Calculated properties

## shorted capacitor of wurtzite Al0.67Sc0.33N (0001) on Ti-ended TiN(111) and under W(110), 8 cation planes thick, ordered alloy with zigzag chains of the rarer cation, rock-salt TiN and bcc W strained to fit the film, abrupt single-domain model, polarized away from the top interface, planes counted from the interface that the polarization points away from
r2SCAN+rVV10 results
remark: not checked against measurements; the bottom electrode is strained by up to 5.6%
average atoms-in-molecules (AIM) charge per cation in cation layer 7: 2.22 e
average atoms-in-molecules (AIM) charge per cation in cation layer 8: 1.74 e

## a shorted capacitor of polar (Pca21) Hf0.5Zr0.5O2 (001) between Mo(110) electrodes, 8 cation planes thick, ordered alloy, bcc Mo strained to fit the film, abrupt single-domain model, polarization counted from cubic fluorite, polarized from bottom to top, with one added O atom between cation planes 3 and 4 from the bottom, one per 79 Å², neutral cell, planes counted from the interface that the polarization points away from
r2SCAN+rVV10 results
remark: not checked against measurements
average atoms-in-molecules (AIM) charge per cation in cation layer 7: 2.66 e
average atoms-in-molecules (AIM) charge per cation in cation layer 8: 2.27 e

## ferroelectric Pca2_1 HfO2(111) film sandwiched between Ru(0001) electrodes under short-circuit conditions, 8 cation planes thick, hcp Ru strained to fit the film, abrupt single-domain model, polarization counted from cubic fluorite, planes counted from the interface that the polarization points away from
r2SCAN+rVV10 results
remark: not checked against measurements
average atoms-in-molecules (AIM) charge per cation in cation layer 7: 2.66 e
average atoms-in-molecules (AIM) charge per cation in cation layer 8: 2.51 e

## (0001)-oriented wurtzite AlN between shorted (110)-oriented tungsten electrodes, 8 cation planes thick, bcc W strained to fit the film, abrupt single-domain model, polarized from bottom to top, with one N vacancy in the layer of cation plane 6 from the bottom, one per 42 Å², neutral cell, planes counted from the interface that the polarization points away from
r2SCAN+rVV10 results
remark: not checked against measurements
average atoms-in-molecules (AIM) charge per cation in cation layer 7: 2.39 e
average atoms-in-molecules (AIM) charge per cation in cation layer 8: 2.15 e

## ferroelectric o-phase (Pca21) Hf0.5Zr0.5O2 (001) layer between two grounded Ti-terminated TiN (111) contacts, 8 cation planes thick, ordered alloy, rock-salt TiN strained to fit the film, abrupt single-domain model, polarization counted from cubic fluorite, polarized from bottom to top, with one added O atom between cation planes 1 and 2 from the bottom, one per 79 Å², neutral cell, planes counted from the interface that the polarization points away from
r2SCAN+rVV10 results
remark: not checked against measurements; the film became distorted at an interface
average atoms-in-molecules (AIM) charge per cation in cation layer 7: 2.54 e
average atoms-in-molecules (AIM) charge per cation in cation layer 8: 1.99 e

## shorted thin-film capacitor of wurtzite-structured Ga0.67Sc0.33N(0001) with Zr-terminated ZrN(111) as top and bottom electrodes, 8 cation planes thick, ordered alloy (minority cations in zigzag chains), epitaxially strained rock-salt ZrN, single polar domain, cation planes indexed along the polarization direction
r2SCAN+rVV10 results
remark: not checked against measurements; an interface reacted
average atoms-in-molecules (AIM) charge per cation in cation layer 7: 1.22 e
average atoms-in-molecules (AIM) charge per cation in cation layer 8: 0.48 e

## short-circuited MoN(0001)/Al0.86Sc0.14N(0001)/MoN(0001) capacitor with a wurtzite film and Mo-terminated electrodes, 8 cation layers, ordered alloy with the minority cation in zigzag chains, NiAs-structure MoN electrodes strained to the film's in-plane lattice, abrupt interfaces, single domain, layer 1 at the interface the polarization points away from
r2SCAN+rVV10 results
remark: not checked against measurements
average atoms-in-molecules (AIM) charge per cation in cation layer 7: 2.32 e
average atoms-in-molecules (AIM) charge per cation in cation layer 8: 2.09 e

## ferroelectric Pca2_1 Hf0.5Zr0.5O2(001) film sandwiched between Ag(111) electrodes under short-circuit conditions, 8 cation planes thick, ordered alloy, fcc Ag strained to fit the film, abrupt single-domain model, polarization counted from cubic fluorite, polarized from bottom to top, with one O moved from the film's outermost layer into the electrode at the top interface, one per 79 Å², neutral cell, planes counted from the interface that the polarization points away from
r2SCAN+rVV10 results
remark: not checked against measurements
average atoms-in-molecules (AIM) charge per cation in cation layer 7: 2.66 e
average atoms-in-molecules (AIM) charge per cation in cation layer 8: 2.42 e

## ferroelectric o-phase (Pca21) ZrO2 (001) layer between two grounded C-terminated TiC (111) contacts, 8 cation planes thick, rock-salt TiC strained to fit the film, single domain, polarization counted from cubic fluorite, polarity named as it started, planes counted from the interface that the polarization points away from
r2SCAN+rVV10 results
remark: not checked against measurements; the film didn't stay uniform, so its phase and any polarization are only the starting ones; an electrode reconstructed; an interface reacted
average atoms-in-molecules (AIM) charge per cation in cation layer 7: 2.67 e
average atoms-in-molecules (AIM) charge per cation in cation layer 8: 2.46 e

## a shorted capacitor of wurtzite Al0.67Sc0.33N (0001) between Ta-ended TaN(111) electrodes, 8 cation planes thick, ordered alloy with zigzag chains of the rarer cation, rock-salt TaN strained to fit the film, abrupt single-domain model, polarized from bottom to top, with one N moved from the film's outermost layer into the electrode at the top interface, one per 55 Å², neutral cell, planes counted from the interface that the polarization points away from
r2SCAN+rVV10 results
remark: not checked against measurements; the electrode is strained by up to 5.4%; an electrode reconstructed; the defect may be spread over several sites
average atoms-in-molecules (AIM) charge per cation in cation layer 7: 2.09 e
average atoms-in-molecules (AIM) charge per cation in cation layer 8: 1.66 e

## a shorted capacitor of wurtzite AlN (0001) between Pt(111) electrodes, 8 cation planes thick, fcc Pt strained to fit the film, abrupt single-domain model, with 1 N removed and 1 O added for each outermost cation at its top interface, polarized away from the top interface, planes counted from the interface that the polarization points away from
r2SCAN+rVV10 results
remark: not checked against measurements; an electrode reconstructed
average atoms-in-molecules (AIM) charge per cation in cation layer 7: 2.40 e
average atoms-in-molecules (AIM) charge per cation in cation layer 8: 2.35 e

## a shorted capacitor of wurtzite AlN (0001) between O-ended RuO2(101) electrodes, 8 cation planes thick, rutile RuO2 strained to fit the film, single domain, polarized from bottom to top, with one N moved from the film's outermost layer into the electrode at the bottom interface, one per 50 Å², neutral cell, planes counted from the interface that the polarization points away from
r2SCAN+rVV10 results
remark: not checked against measurements; an electrode reconstructed; the vacancy moved or changed its form; the defect may be spread over several sites
average atoms-in-molecules (AIM) charge per cation in cation layer 7: 2.40 e
average atoms-in-molecules (AIM) charge per cation in cation layer 8: 2.38 e